Calculated properties

Within DFT (LDA), tetragonal AlIn2SbAs2 (I-4m2) is found to have a lowest optical phonon at the zone centre (negative if imaginary) of 40.09 cm⁻¹.